Simulation summary

| compound | system | theory | remark | distance from Zn to Te (the 4 nearest Te) [Å] | stretching force constant between Zn and Te (the 4 nearest Te) [eV/Å²] |
|---|---|---|---|---|---|
| sphalerite-type CdTe | Zn_Cd defect, zero net charge | HSE06 | its small supercell probably lowers the symmetry; a lower structure may have been missed; this charge state may not be the stable one | 2.70 | 2.6 |